Calculations on the 99Ru Mössbauer effect in hexagonal HfRu6P4 (P-6m2) with DFT (r2SCAN) yield an average Mössbauer isomer shift (IS) referenced to ruthenium metal of -0.42 mm/s.